First-principles data

Calculations on an O atom (bonded to 2 In and 1 Zn; 2.63 Å from the defect) at an O vacancy (charge +2; the missing O was bonded to 2 In and 2 Zn; nearest metals In at 2.2 Å, Zn at 2.5 Å, Zn at 2.5 Å, In at 2.7 Å and In at 3.2 Å) in amorphous InZnO_x (In/Zn = 1/3) with LAK on r²SCAN geometries (remark: such values missed their lab check; a learned potential made the glass) yield a ¹⁷O quadrupolar coupling constant C_Q of 2.80 MHz. Calculations on a Ga atom (bonded to 4 O and 1 H; to 4 O without the defect; 1.99 Å from the defect) at an O vacancy holding one H (charge -1; as H on metal; the missing O was bonded to 1 Ga and 3 Zn; nearest metals Zn at 2.0 Å, Ga at 2.0 Å, In at 2.1 Å, Zn at 2.8 Å and Ga at 2.9 Å) in amorphous InGaZnO4 (cooled at 3 K/ps) with HSE06 on r²SCAN geometries (remark: such values missed their lab check; a learned potential made the glass; metals trap two of the electrons, and in HSE06 such forms are almost never as stable as charge +1) yield a gallium-71 quadrupolar coupling C_Q of 25.5 MHz. With r²SCAN+rVV10, we obtain for the RuAl(110) surface carrying 16.0 adsorbed oxygen atoms per nm², with no adsorbates beforehand (1.00 nm^2 surface supercell) (remark: a rebuilt layer, which a real surface needn't reach; r2SCAN+rVV10's magnetism here may be an artefact) a pre-modification mean Bader charge of surface Al that becomes bonded to 3 added O of 1.72 e, a ⟨q_Bader⟩ after modification, surface Al coordinated by 3 added O of 2.35 e, an initial mean bond distance to back-bonded Ru neighbours, intact bonds, for surface Al that takes up 3 added O of 2.571 angstrom and a mean interatomic distance along intact Al–Ru back bonds in the modified surface, for surface Al binding 3 added O of 2.815 angstrom. With HSE06-D3(BJ)//r²SCAN+rVV10, we obtain for the reaction HfCl4 → HfCl3* + Cl* at a full inhibitor layer of methanesulfonic acid (bound by MeSO3H + OH* → CH3SO3* + H2O; 4.2 per nm²), less one molecule per cell, on OH-terminated amorphous HfO₂ (6.7 OH nm⁻²) (simulation cell cross-section 1.19 nm²) (remark: not checked against measurements; one patch of a glass that a learned potential made; the reference layer relaxed to a lower form) a ΔE‡ relative to the separated reactants of -0.49 eV, an Ea from the adsorbed state of 0.84 eV and an ETS(inhibited) − ETS(uninhibited), each at its best site of 1.88 eV. With optB88-vdW//rev-vdW-DF2, we obtain for adsorbed layer of Al atoms on Rh(211) (cell cross-section 1.07 nm^2) (remark: not checked against measurements; lies above a mixture of thinner and denser layers in rev-vdW-DF2) an average formation energy per adsorbed species at 9.4 per square nanometre, referred to solid aluminum of -1.74 eV, an average formation energy per adsorbed species at 12.2 per square nanometre, referred to solid aluminum of -1.54 eV and an average formation energy per adsorbed species at 13.1 per square nanometre, referred to solid aluminum of -1.42 eV. With r²SCAN+rVV10, we obtain for Pca2₁ HfO₂ with 3.12% Ca on cation sites, compensated by vacancies on 1.56% of O sites ((111) film, biaxial strain ε = +3%, one quasi-random cation arrangement in a Hf₃₁CaO₆₃ cell) an average QTAIM atomic charge of Ca of 1.58 e, an average QTAIM atomic charge of Hf of 2.73 e and an average QTAIM atomic charge of O of -1.37 e. Calculations on the oxidation of the Si–H bond in SiHF₂-H by HO₂⁻ in water (3 additional explicit water molecules, 1 M etchant, stepwise oxidation) with PBE0-D3(BJ)/SMD//B3LYP-D4 (remark: this method missed its lab check) yield a largest free energy barrier at 25 °C measured from the reactants or any preceding minimum of 80.2 kJ mol⁻¹ and a log10 of the reaction rate per bond in 1/s from the Eyring equation at 25 °C with 1 M etchant of -1.3. Calculations on (Gd, Nb) co-doped monoclinic HfO₂ (P21/c) with 12.5% Gd and 12.5% Nb on the cation sites (stress-free, Hf₂₄Gd₄Nb₄O₆₄ SQS supercell, one configuration) with DFT-PBEsol (remark: not checked against measurements; 4f levels left out) yield a computed Eg (counting any defect levels) of 2.84 eV.